Relaxed structures from a DFT study of Zn on Si's site near the interface of pseudomorphic Si0.75Ge0.25 on Si(001)

They can include metastable forms and reference structures, such as a clean host or a free molecule. Learned potentials proposed many of the starting structures, and made any amorphous part.

A periodic cell (Ge30Si209Zn, charge -2), relaxed in r2SCAN:
240
Lattice="12.174 0 0 0 12.174 0 0 0 32.9198" pbc="T T T"
Si 7.914 0.6 0.691
Si 11.564 1.855 0.696
Si 3.038 3.034 0.714
Si 6.68 4.287 0.693
Ge 10.344 5.476 0.716
Si 1.83 6.685 0.712
Si 5.47 7.926 0.709
Ge 9.121 9.136 0.717
Ge 0.629 10.311 0.694
Si 4.269 11.566 0.716
Ge 0.013 0.027 2.092
Si 3.661 1.216 2.083
Ge 7.31 2.444 2.087
Si 10.97 3.636 2.107
Si 2.408 4.852 2.066
Si 6.104 6.109 2.06
Si 9.749 7.309 2.122
Si 1.23 8.481 2.111
Si 4.855 9.74 2.09
Si 8.473 10.98 2.091
Ge 4.249 5.498 3.447
Si 7.909 6.712 3.443
Si 1.866 0.611 3.47
Si 5.469 1.8 3.467
Si 9.164 3.035 3.478
Si 0.604 4.276 3.465
Si 11.58 7.894 3.477
Si 3.04 9.136 3.471
Si 6.668 10.355 3.463
Ge 10.306 11.569 3.501
Si 6.088 0.005 4.845
Si 3.612 7.321 4.85
Si 7.29 8.52 4.794
Si 10.971 9.707 4.831
Si 2.465 10.975 4.83
Si 9.722 1.25 4.893
Ge 1.215 2.434 4.871
Ge 4.87 3.628 4.885
Ge 8.531 4.88 4.859
Si 0.006 6.08 4.861
Si 7.889 0.65 6.223
Si 1.822 6.684 6.234
Ge 5.479 7.889 6.216
Ge 9.128 9.087 6.203
Ge 0.618 10.361 6.225
Si 4.261 11.616 6.208
Si 11.539 1.825 6.269
Si 3.031 3.052 6.293
Si 6.707 4.257 6.273
Si 10.382 5.468 6.255
Si 12.171 0.021 7.64
Si 3.658 1.226 7.628
Si 7.302 2.442 7.629
Si 10.967 3.65 7.636
Si 2.43 4.88 7.634
Si 6.078 6.057 7.637
Si 9.713 7.255 7.617
Si 1.21 8.5 7.595
Ge 4.878 9.789 7.612
Ge 8.54 10.988 7.613
Si 1.827 0.622 8.986
Si 5.473 1.865 8.996
Si 9.136 3.033 8.991
Si 0.612 4.268 9.009
Si 4.261 5.449 9.004
Si 7.905 6.655 8.984
Ge 11.543 7.919 8.998
Ge 3.009 9.134 9.021
Si 6.716 10.37 8.999
Si 10.376 11.579 9.03
Ge 6.11 0.031 10.387
Si 9.728 1.217 10.375
Si 1.254 2.441 10.354
Si 4.863 3.652 10.404
Si 8.49 4.836 10.351
Si 0.02 6.09 10.381
Ge 3.664 7.265 10.438
Ge 7.309 8.522 10.372
Si 10.956 9.764 10.417
Si 2.383 10.988 10.382
Ge 10.319 5.51 11.737
Si 7.944 0.638 11.797
Ge 11.586 1.807 11.75
Si 3.016 3.073 11.762
Si 6.697 4.286 11.756
Si 1.796 6.648 11.797
Si 5.53 7.853 11.805
Si 9.139 9.157 11.781
Si 0.615 10.339 11.779
Ge 4.22 11.579 11.786
Si 7.287 2.46 13.131
Si 1.271 8.521 13.129
Si 3.612 1.261 13.151
Ge 10.933 3.659 13.193
Si 2.463 4.873 13.153
Si 6.082 6.053 13.168
Si 9.715 7.342 13.154
Ge 4.878 9.693 13.187
Si 8.526 10.97 13.154
Si 0.011 12.141 13.164
Si 1.822 0.603 14.521
Si 9.062 3.071 14.533
Si 0.649 4.274 14.482
Zn 4.259 5.486 14.521
Si 7.906 6.693 14.493
Ge 11.578 7.953 14.504
Si 10.352 11.559 14.516
Ge 5.462 1.836 14.56
Si 3.028 9.108 14.587
Si 6.733 10.338 14.553
Ge 9.714 1.226 15.905
Ge 1.237 2.456 15.91
Si 4.861 3.71 15.907
Si 8.494 4.891 15.904
Ge 0.037 6.074 15.921
Si 3.663 7.282 15.896
Si 7.305 8.496 15.895
Si 10.947 9.771 15.919
Si 2.427 10.965 15.886
Si 6.086 12.138 15.909
Si 7.875 0.594 17.298
Si 11.565 1.838 17.297
Si 3.107 3.046 17.293
Si 6.678 4.247 17.272
Si 10.326 5.468 17.27
Si 1.879 6.734 17.297
Si 5.454 7.93 17.258
Si 9.121 9.125 17.263
Si 0.61 10.363 17.27
Si 4.251 11.556 17.269
Si 12.172 0.004 18.644
Si 3.649 1.209 18.644
Si 7.31 2.445 18.646
Si 10.949 3.659 18.649
Si 2.447 4.874 18.634
Si 6.082 6.096 18.615
Si 9.737 7.303 18.632
Si 1.207 8.531 18.645
Si 4.878 9.742 18.64
Si 8.513 10.946 18.643
Si 1.828 0.602 20.008
Si 5.48 1.827 20
Si 9.132 3.035 20.013
Si 0.617 4.269 19.992
Si 4.268 5.485 19.996
Si 7.902 6.7 19.988
Si 11.557 7.921 20.002
Si 3.043 9.138 19.997
Si 6.689 10.356 20.012
Si 10.344 11.562 20
Si 6.092 0.01 21.37
Si 9.744 1.213 21.37
Si 1.217 2.438 21.357
Si 4.871 3.657 21.358
Si 8.518 4.875 21.356
Si -0.001 6.091 21.357
Si 3.65 7.308 21.358
Si 7.3 8.522 21.361
Si 10.947 9.74 21.368
Si 2.433 10.953 21.37
Si 7.916 0.612 22.732
Si 11.571 1.825 22.725
Si 3.044 3.048 22.718
Si 6.696 4.263 22.721
Si 10.346 5.48 22.717
Si 1.825 6.699 22.72
Si 5.474 7.915 22.722
Si 9.122 9.133 22.728
Si 0.605 10.345 22.727
Si 4.261 11.569 22.725
Si 0.002 0 24.088
Si 3.651 1.222 24.083
Si 7.307 2.439 24.087
Si 10.956 3.654 24.082
Si 2.433 4.872 24.081
Si 6.085 6.088 24.083
Si 9.738 7.304 24.084
Si 1.214 8.52 24.087
Si 4.869 9.742 24.084
Si 8.519 10.958 24.092
Si 1.827 0.611 25.447
Si 5.478 1.828 25.444
Si 9.132 3.045 25.448
Si 0.607 4.263 25.444
Si 4.259 5.479 25.443
Si 7.913 6.694 25.445
Si 11.562 7.912 25.448
Si 3.042 9.133 25.444
Si 6.692 10.348 25.45
Si 10.348 11.567 25.45
Si 6.083 0.002 26.808
Si 9.739 1.22 26.812
Si 1.217 2.439 26.808
Si 4.868 3.653 26.805
Si 8.519 4.868 26.809
Si 12.171 6.086 26.81
Si 3.651 7.306 26.803
Si 7.306 8.521 26.807
Si 10.957 9.74 26.809
Si 2.436 10.959 26.807
Si 7.909 0.609 28.169
Si 11.567 1.831 28.172
Si 3.045 3.046 28.168
Si 6.692 4.258 28.169
Si 10.345 5.475 28.17
Si 1.827 6.699 28.166
Si 5.478 7.91 28.163
Si 9.13 9.132 28.17
Si 0.611 10.35 28.167
Si 4.259 11.567 28.172
Si 0.004 0.002 29.529
Si 3.651 1.222 29.534
Si 7.298 2.432 29.533
Si 10.956 3.654 29.539
Si 2.436 4.874 29.528
Si 6.079 6.084 29.528
Si 9.734 7.301 29.527
Si 1.221 8.525 29.529
Si 4.873 9.735 29.523
Si 8.521 10.96 29.532
Si 1.827 0.611 30.895
Si 5.474 1.827 30.903
Si 9.124 3.04 30.894
Si 0.616 4.266 30.893
Si 4.256 5.481 30.899
Si 7.902 6.697 30.885
Si 11.564 7.909 30.879
Si 3.054 9.126 30.89
Si 6.691 10.349 30.889
Si 10.351 11.573 30.887
Si 8.495 4.867 32.241
Si 0.019 6.099 32.248
Si 7.276 8.515 32.245
Si 10.954 9.736 32.224
Si 2.472 10.961 32.242
Si 9.742 1.219 32.262
Si 1.22 2.438 32.257
Si 4.857 3.654 32.266
Si 3.65 7.305 32.268
Si 6.087 12.171 32.26

A periodic cell (Ge30Si209Zn, charge -1, net moment 1 μB), relaxed in r2SCAN:
240
Lattice="12.174 0 0 0 12.174 0 0 0 32.9198" pbc="T T T"
Si 7.914 0.6 0.689
Si 11.563 1.855 0.694
Si 3.038 3.034 0.712
Si 6.68 4.288 0.692
Ge 10.343 5.476 0.715
Si 1.829 6.686 0.71
Si 5.469 7.926 0.707
Ge 9.121 9.136 0.714
Ge 0.628 10.31 0.692
Si 4.269 11.566 0.714
Ge 0.013 0.027 2.088
Si 3.661 1.216 2.08
Ge 7.31 2.444 2.084
Si 10.969 3.635 2.106
Si 2.407 4.852 2.064
Si 6.104 6.109 2.058
Si 9.749 7.309 2.12
Si 1.229 8.481 2.109
Si 4.855 9.74 2.086
Si 8.472 10.979 2.087
Ge 4.249 5.497 3.442
Si 7.91 6.711 3.439
Si 1.866 0.609 3.465
Si 5.47 1.799 3.463
Si 9.163 3.031 3.476
Si 0.604 4.275 3.462
Si 11.579 7.894 3.475
Si 3.039 9.135 3.467
Si 6.668 10.354 3.458
Ge 10.307 11.568 3.495
Si 6.088 0.003 4.839
Si 3.611 7.319 4.844
Si 7.289 8.519 4.789
Si 10.971 9.709 4.827
Si 2.465 10.973 4.824
Si 9.722 1.244 4.891
Ge 1.215 2.432 4.866
Ge 4.87 3.626 4.879
Ge 8.531 4.878 4.854
Si 0.004 6.078 4.857
Si 7.89 0.642 6.22
Si 1.821 6.682 6.228
Ge 5.478 7.885 6.208
Ge 9.127 9.086 6.197
Ge 0.618 10.363 6.22
Si 4.261 11.614 6.2
Si 11.542 1.82 6.263
Si 3.032 3.048 6.285
Si 6.708 4.253 6.265
Si 10.381 5.465 6.25
Si -0.001 0.021 7.639
Si 3.657 1.221 7.62
Si 7.305 2.437 7.62
Si 10.968 3.645 7.627
Si 2.43 4.877 7.625
Si 6.079 6.053 7.627
Si 9.711 7.255 7.608
Si 1.207 8.5 7.585
Ge 4.879 9.787 7.602
Ge 8.537 10.98 7.614
Si 1.832 0.622 8.985
Si 5.478 1.851 8.982
Si 9.142 3.023 8.982
Si 0.613 4.265 9.001
Si 4.261 5.445 8.992
Si 7.902 6.65 8.977
Ge 11.537 7.922 8.987
Ge 3.005 9.142 9.005
Si 6.709 10.359 9
Si 10.376 11.574 9.027
Si 8.503 4.831 10.334
Ge 6.112 0.024 10.384
Si 9.735 1.214 10.372
Si 1.259 2.446 10.352
Si 4.869 3.641 10.38
Si 0.007 6.088 10.361
Ge 3.655 7.269 10.411
Ge 7.303 8.506 10.375
Si 10.949 9.759 10.414
Si 2.381 10.986 10.38
Ge 11.597 1.806 11.748
Si 6.711 4.253 11.729
Ge 10.319 5.507 11.734
Si 7.952 0.627 11.791
Si 3.038 3.072 11.757
Si 1.779 6.673 11.769
Si 5.5 7.846 11.805
Si 9.128 9.151 11.781
Si 0.606 10.341 11.774
Ge 4.221 11.576 11.781
Si 7.316 2.452 13.127
Si 2.468 4.905 13.105
Si 6.085 6.013 13.126
Si 9.689 7.329 13.148
Si 1.245 8.524 13.126
Si 3.621 1.261 13.153
Ge 10.965 3.668 13.185
Ge 4.868 9.69 13.192
Si 8.524 10.965 13.155
Si 0.014 12.141 13.165
Si 1.83 0.598 14.519
Si 9.09 3.074 14.536
Si 0.684 4.29 14.499
Zn 4.254 5.485 14.549
Si 7.877 6.676 14.512
Ge 11.554 7.946 14.508
Si 10.353 11.557 14.515
Ge 5.481 1.841 14.553
Si 3.01 9.1 14.583
Si 6.727 10.34 14.552
Ge 9.725 1.225 15.908
Ge 1.253 2.454 15.911
Si 4.908 3.708 15.928
Si 8.505 4.883 15.912
Ge 0.032 6.08 15.929
Si 3.626 7.281 15.919
Si 7.29 8.496 15.898
Si 10.939 9.77 15.921
Si 2.424 10.96 15.893
Si 6.09 12.141 15.915
Si 7.883 0.595 17.3
Si 11.572 1.843 17.3
Si 3.113 3.063 17.294
Si 6.706 4.245 17.302
Si 10.328 5.469 17.283
Si 1.856 6.739 17.328
Si 5.447 7.919 17.264
Si 9.114 9.123 17.266
Si 0.603 10.364 17.273
Si 4.251 11.558 17.27
Si 0 0.009 18.646
Si 3.659 1.216 18.644
Si 2.447 4.878 18.647
Si 6.084 6.096 18.629
Si 9.734 7.306 18.638
Si 4.87 9.74 18.642
Si 8.512 10.945 18.646
Si 7.321 2.434 18.664
Si 10.953 3.66 18.655
Si 1.197 8.545 18.663
Si 1.831 0.61 20.006
Si 5.482 1.827 20.01
Si 9.14 3.036 20.024
Si 0.616 4.27 20.003
Si 4.269 5.486 20.008
Si 7.905 6.703 19.999
Si 11.55 7.925 20.013
Si 3.04 9.142 20.006
Si 6.687 10.354 20.012
Si 10.344 11.565 20.002
Si 6.091 0.007 21.375
Si 9.746 1.212 21.377
Si 1.219 2.44 21.363
Si 4.872 3.657 21.366
Si 8.52 4.876 21.363
Si 12.172 6.094 21.364
Si 3.649 7.312 21.365
Si 7.299 8.525 21.368
Si 10.944 9.745 21.375
Si 2.434 10.962 21.373
Si 7.915 0.612 22.735
Si 11.572 1.826 22.731
Si 3.044 3.05 22.725
Si 6.697 4.265 22.728
Si 10.346 5.483 22.724
Si 1.824 6.702 22.726
Si 5.474 7.918 22.728
Si 9.121 9.137 22.734
Si 0.605 10.351 22.729
Si 4.261 11.572 22.731
Si 0.002 0.002 24.094
Si 3.651 1.225 24.089
Si 7.306 2.44 24.09
Si 10.956 3.656 24.086
Si 2.432 4.875 24.086
Si 6.085 6.091 24.087
Si 9.737 7.308 24.088
Si 1.214 8.525 24.089
Si 4.868 9.744 24.089
Si 8.518 10.961 24.098
Si 5.478 1.83 25.448
Si 0.607 4.266 25.448
Si 4.259 5.481 25.446
Si 7.912 6.697 25.448
Si 3.041 9.136 25.448
Si 1.827 0.614 25.452
Si 9.131 3.046 25.45
Si 11.562 7.916 25.45
Si 6.691 10.351 25.454
Si 10.348 11.57 25.454
Si 6.082 0.004 26.812
Si 9.739 1.222 26.815
Si 1.216 2.442 26.811
Si 4.868 3.655 26.807
Si 8.519 4.87 26.811
Si 12.171 6.09 26.811
Si 3.65 7.308 26.805
Si 7.305 8.523 26.809
Si 10.956 9.742 26.812
Si 2.435 10.962 26.81
Si 7.908 0.612 28.171
Si 11.566 1.833 28.174
Si 3.044 3.049 28.17
Si 6.691 4.261 28.171
Si 10.344 5.478 28.171
Si 1.826 6.701 28.168
Si 5.477 7.912 28.164
Si 9.129 9.134 28.172
Si 0.61 10.352 28.169
Si 4.258 11.57 28.174
Si 0.004 0.004 29.529
Si 3.651 1.224 29.535
Si 7.298 2.434 29.534
Si 10.955 3.656 29.54
Si 2.436 4.876 29.529
Si 6.078 6.086 29.529
Si 9.733 7.304 29.527
Si 1.22 8.527 29.53
Si 4.872 9.737 29.524
Si 8.52 10.962 29.533
Si 1.827 0.612 30.895
Si 5.473 1.829 30.903
Si 9.123 3.042 30.894
Si 0.615 4.267 30.893
Si 4.256 5.482 30.899
Si 7.902 6.698 30.885
Si 11.563 7.91 30.879
Si 3.053 9.127 30.89
Si 6.691 10.351 30.889
Si 10.351 11.575 30.887
Si 8.495 4.868 32.24
Si 0.018 6.099 32.247
Si 7.275 8.517 32.244
Si 10.953 9.737 32.222
Si 2.471 10.962 32.241
Si 9.742 1.22 32.26
Si 1.219 2.44 32.256
Si 4.856 3.656 32.265
Si 3.649 7.306 32.267
Si 6.086 12.172 32.259

A periodic cell (Ge30Si209Zn), relaxed in r2SCAN:
240
Lattice="12.174 0 0 0 12.174 0 0 0 32.9198" pbc="T T T"
Si 7.914 0.6 0.688
Si 11.563 1.855 0.693
Si 3.038 3.034 0.711
Si 6.679 4.287 0.691
Ge 10.342 5.476 0.715
Si 1.828 6.686 0.709
Si 5.468 7.926 0.706
Ge 9.12 9.135 0.713
Ge 0.627 10.31 0.69
Si 4.268 11.566 0.712
Ge 0.012 0.027 2.085
Si 3.66 1.216 2.078
Ge 7.309 2.444 2.082
Si 10.967 3.634 2.105
Si 2.406 4.852 2.061
Si 6.103 6.109 2.055
Si 9.748 7.31 2.118
Si 1.227 8.482 2.107
Si 4.853 9.74 2.084
Si 8.471 10.978 2.085
Ge 4.247 5.498 3.439
Si 7.908 6.712 3.436
Si 1.866 0.609 3.462
Si 5.47 1.798 3.46
Si 9.162 3.03 3.475
Si 0.603 4.275 3.458
Si 11.577 7.896 3.474
Si 3.037 9.136 3.464
Si 6.665 10.355 3.455
Ge 10.306 11.569 3.492
Si 6.087 0.003 4.837
Ge 8.53 4.878 4.848
Si 3.608 7.32 4.839
Si 7.287 8.52 4.784
Si 10.969 9.712 4.825
Si 2.463 10.974 4.821
Si 9.721 1.242 4.888
Ge 1.215 2.432 4.861
Ge 4.869 3.627 4.874
Si 0.002 6.079 4.852
Si 7.888 0.641 6.219
Si 10.38 5.466 6.244
Si 1.818 6.684 6.222
Ge 5.474 7.886 6.202
Ge 9.122 9.089 6.191
Ge 0.616 10.367 6.217
Si 4.259 11.615 6.196
Si 11.544 1.819 6.257
Si 3.033 3.049 6.279
Si 6.708 4.253 6.259
Si -0.001 0.025 7.64
Si 3.657 1.223 7.615
Si 7.306 2.438 7.614
Si 10.969 3.645 7.616
Si 2.429 4.878 7.616
Si 6.077 6.054 7.618
Si 9.707 7.258 7.597
Si 1.204 8.502 7.578
Ge 4.878 9.788 7.596
Ge 8.535 10.978 7.614
Si 1.835 0.628 8.985
Si 5.48 1.85 8.975
Si 9.148 3.021 8.973
Si 0.614 4.267 8.991
Si 4.26 5.446 8.984
Si 7.9 6.652 8.968
Ge 11.529 7.929 8.977
Ge 3 9.149 8.995
Si 6.703 10.356 8.999
Si 10.374 11.576 9.023
Si 8.513 4.832 10.316
Si 12.171 6.091 10.342
Ge 6.114 0.025 10.382
Si 9.739 1.217 10.369
Si 1.263 2.458 10.352
Si 4.874 3.643 10.37
Ge 3.65 7.273 10.398
Ge 7.298 8.499 10.374
Si 10.942 9.76 10.409
Si 2.379 10.99 10.379
Ge 11.604 1.81 11.746
Si 6.727 4.245 11.71
Ge 10.319 5.51 11.729
Si 1.763 6.688 11.747
Si 7.956 0.626 11.786
Si 3.052 3.083 11.759
Si 5.485 7.84 11.805
Si 9.12 9.151 11.779
Si 0.598 10.347 11.768
Ge 4.22 11.579 11.778
Si 7.332 2.455 13.122
Si 2.457 4.935 13.088
Si 6.094 5.992 13.109
Si 9.678 7.327 13.142
Si 1.229 8.527 13.119
Si 3.625 1.268 13.155
Ge 10.977 3.675 13.178
Ge 4.864 9.689 13.192
Si 8.523 10.967 13.156
Si 0.014 12.144 13.165
Si 1.835 0.591 14.517
Ge 5.488 1.861 14.544
Si 9.104 3.079 14.539
Si 0.695 4.295 14.508
Zn 4.26 5.482 14.543
Si 7.868 6.673 14.518
Ge 11.542 7.943 14.509
Si 6.721 10.35 14.549
Si 10.353 11.557 14.514
Si 3.003 9.084 14.572
Ge 9.732 1.226 15.909
Ge 1.263 2.45 15.912
Si 8.512 4.884 15.915
Ge 0.023 6.081 15.933
Si 3.596 7.268 15.94
Si 7.282 8.5 15.897
Si 10.932 9.769 15.923
Si 2.425 10.949 15.898
Si 6.091 12.155 15.921
Si 4.935 3.721 15.954
Si 7.888 0.597 17.302
Si 11.578 1.844 17.302
Si 3.113 3.074 17.296
Si 6.729 4.245 17.326
Si 10.328 5.47 17.294
Si 5.447 7.903 17.262
Si 9.109 9.121 17.268
Si 0.598 10.362 17.274
Si 4.252 11.558 17.268
Si 1.835 6.737 17.352
Si 0.003 0.009 18.649
Si 3.667 1.22 18.645
Si 6.087 6.095 18.644
Si 9.731 7.308 18.644
Si 4.863 9.735 18.64
Si 8.512 10.944 18.648
Si 7.332 2.425 18.679
Si 10.958 3.659 18.661
Si 2.445 4.877 18.663
Si 1.187 8.553 18.676
Si 1.834 0.614 20.006
Si 5.486 1.825 20.016
Si 9.147 3.035 20.034
Si 0.614 4.267 20.015
Si 4.27 5.485 20.018
Si 7.908 6.703 20.01
Si 11.545 7.924 20.023
Si 3.04 9.14 20.011
Si 6.686 10.347 20.01
Si 10.345 11.564 20.003
Si 6.09 0 21.376
Si 9.751 1.208 21.383
Si 1.221 2.437 21.37
Si 4.875 3.655 21.374
Si 8.523 4.874 21.371
Si 12.172 6.094 21.372
Si 3.649 7.311 21.372
Si 7.298 8.525 21.374
Si 10.943 9.747 21.38
Si 2.437 10.964 21.375
Si 7.917 0.608 22.736
Si 11.575 1.823 22.737
Si 3.046 3.048 22.73
Si 6.699 4.263 22.734
Si 10.348 5.481 22.732
Si 1.825 6.701 22.732
Si 5.475 7.917 22.733
Si 9.121 9.137 22.739
Si 0.607 10.351 22.73
Si 4.263 11.57 22.735
Si 0.004 0 24.098
Si 3.653 1.223 24.093
Si 7.308 2.436 24.092
Si 10.958 3.654 24.091
Si 2.434 4.873 24.09
Si 6.086 6.09 24.091
Si 9.737 7.307 24.092
Si 1.215 8.526 24.092
Si 4.868 9.743 24.093
Si 8.518 10.96 24.102
Si 4.26 5.48 25.45
Si 1.829 0.612 25.455
Si 5.48 1.828 25.451
Si 9.133 3.043 25.452
Si 0.609 4.264 25.451
Si 7.913 6.696 25.452
Si 11.563 7.916 25.452
Si 3.042 9.135 25.451
Si 6.692 10.35 25.457
Si 10.349 11.568 25.456
Si 6.083 0.003 26.814
Si 9.74 1.221 26.817
Si 1.218 2.44 26.813
Si 4.869 3.654 26.809
Si 8.519 4.868 26.812
Si 12.172 6.089 26.813
Si 3.65 7.307 26.807
Si 7.305 8.522 26.812
Si 10.957 9.741 26.814
Si 2.436 10.961 26.813
Si 7.91 0.61 28.173
Si 11.567 1.832 28.175
Si 3.046 3.047 28.172
Si 6.692 4.259 28.172
Si 10.345 5.476 28.171
Si 1.827 6.7 28.169
Si 5.478 7.911 28.166
Si 9.13 9.133 28.173
Si 0.611 10.351 28.171
Si 4.259 11.568 28.176
Si 0.004 0.003 29.53
Si 3.651 1.223 29.536
Si 7.298 2.433 29.535
Si 10.956 3.655 29.54
Si 2.436 4.875 29.529
Si 6.078 6.085 29.529
Si 9.733 7.302 29.528
Si 1.22 8.526 29.531
Si 4.872 9.736 29.525
Si 8.52 10.96 29.534
Si 1.827 0.612 30.896
Si 5.474 1.828 30.903
Si 9.124 3.041 30.894
Si 0.615 4.266 30.893
Si 4.255 5.481 30.899
Si 7.902 6.697 30.885
Si 11.563 7.909 30.88
Si 3.053 9.127 30.89
Si 6.691 10.35 30.89
Si 10.351 11.574 30.887
Si 8.494 4.867 32.24
Si 0.017 6.098 32.247
Si 7.274 8.515 32.243
Si 10.952 9.736 32.222
Si 2.471 10.962 32.24
Si 9.741 1.219 32.26
Si 1.219 2.439 32.256
Si 4.856 3.655 32.264
Si 3.648 7.305 32.267
Si 6.086 12.171 32.258
